Computed values

## 2H-S$_{2}$Sn [P$\bar{3}$m1, #164], scheme: MBD-FI, parts: layers
HSE06+MBD-FI (on r2SCAN+rVV10's structures) results
HSE06 exfoliation energy per unit area with many-body dispersion (MBD-FI): 10.9 meV/Å^2